First-principles data

Within r2SCAN+rVV10, InBP2 (P3m1) (remark: doubtful: it includes the strain energy of another functional's geometry) is found to have a formation energy per atom of 0.1 eV per atom. WGeC2 (No. 156) was studied in DFT-PBEsol, where its formation energy per atom equals 0.6 eV per atom. ScGaAlN3 (No. 156) was studied in DFT (LDA), where its formation energy per atom equals -1.4 eV per atom. InAl2As3 (No. 156) was studied in DFT-PBEsol, where its formation energy per atom equals -0.3 eV per atom. Within rSCAN, CdZn2SeTe2 (No. 119) (remark: doubtful: it includes the strain energy of another functional's geometry) is found to have a formation energy per atom of -0.6 eV per atom. Within SCAN, rock-salt TaC is found to have a formation energy per atom of -0.6 eV per atom. Experiment gives it a formation enthalpy of -142.7 kJ/mol, or -0.7395 eV/atom (cubic, 298 K). Within PBE+D3, zinc-blende CdSe (F-43m) is found to have a formation energy per atom of -0.6 eV per atom. When CdSe (P63mc) is measured, the formation enthalpy is -144.8 kJ/mol. Within PET-OMat-S (machine-learned potential), NaZnP (No. 216) is found to have a formation energy per atom of -0.3 eV per atom. Al2Sn (Fm-3m) was studied in DFT-PBE, where its formation energy per atom equals 0.3 eV per atom. Within DFT (LDA), B4PAsSb2 (No. 121) (remark: doubtful: it includes the strain energy of another functional's geometry) is found to have a formation energy per atom of 0.1 eV per atom. Within PET-OMat-S (machine-learned potential), BeZnS2 (No. 115) is found to have a formation energy per atom of -0.9 eV per atom. Within DFT (r2SCAN), cubic Li3Bi is found to have a formation energy per atom of -0.6 eV per atom. Experimentally, it has a formation enthalpy of -224 kJ/mol (BiF3 type (D0_3), 298 K).